Q: What does r2SCAN meta-GGA give for the Σ13 (431)[-111] symmetric tilt grain boundary in bcc Nb?
A: The minimum Nb–Nb separation is 2.54 Å.